Calculations on thermal ALD of Ru on Ru(0001) from Ru(hfac)2(CO)2, then O3, then H2 (doses: 10 Pa for 2 s then 100 Pa for 10 s then 100 Pa for 10 s, with 5 s purges, hfac: hexafluoroacetylacetonate) with a mean-field microkinetic model on rev-vdW-DF2 (worse than guessing on published processes) (remark: this model missed its lab check; the model has no sink for the precursor's carbon, so any that stays limits growth; no sign that the precursor is stable; the precursor may go on decomposing, so the real window may end far lower; the film may be impure) yield a highest temperature of the ALD window, scanned from 50 to 400 °C of 400 °C.
With a mean-field microkinetic model on RPBE//rev-vdW-DF2 (worse than guessing on published processes), we obtain for a thermal TiBr$_4$–SiH$_2$Cl$_2$ ALD cycle for TiSi$_2$ on the Si/Ti-terminated (131) face of C54-TiSi$_2$ (a < b < c) (doses: 10 Pa for 2 s then 100 Pa for 10 s, with 5 s purges) (remark: this model missed its lab check; some by-products' volatility is assumed; saturation is unsure, as dense layers rebuild the surface; near this end, etching may be this functional's error) a highest temperature of the ALD window, scanned from 50 to 400 °C of 375 °C.
Calculations on thermal ALD of Cu on Cu(111) from Cu(hfac)2, then chd (doses: 10 Pa for 2 s then 100 Pa for 10 s, with 5 s purges, chd: 1,3-cyclohexadiene, hfac: hexafluoroacetylacetonate) with a mean-field microkinetic model on rev-vdW-DF2 (worse than guessing on published processes) (remark: this model missed its lab check; the precursor already loosens a ligand as it lands; the model has no sink for the precursor's carbon, so any that stays limits growth; no sign that the precursor is stable; the precursor may go on decomposing, so the real window may end far lower; the film may be impure) yield a highest temperature of the ALD window, scanned from 50 to 400 °C of 325 °C.
Calculations on thermal ALD of Ni on Ni(111) using Ni(acac)2 and HCOOH (doses: 10 Pa for 2 s then 100 Pa for 10 s, with 5 s purges, acac: acetylacetonate) with a mean-field microkinetic model on optB88-vdW//rev-vdW-DF2 (worse than guessing on published processes) (remark: this model missed its lab check; the model has no sink for the precursor's carbon, so any that stays limits growth; no sign that the precursor is stable) yield a highest temperature of the ALD window, scanned from 50 to 400 °C of 400 °C.
With a mean-field microkinetic model on rev-vdW-DF2 (worse than guessing on published processes), we obtain for thermal ALD of Pt on Pt(111) with a Pt(CH3)3Cp half-cycle then a NH$_3$ half-cycle (doses: 10 Pa for 2 s then 100 Pa for 10 s, with 5 s purges) (remark: this model missed its lab check; the precursor already loosens a ligand as it lands; the model has no sink for the precursor's carbon, so any that stays limits growth; no sign that the precursor is stable; rests on which adsorbates are assumed to crowd each other; the precursor may go on decomposing, so the real window may end far lower; the film may be impure) a highest temperature of the ALD window, scanned from 50 to 400 °C of 400 °C.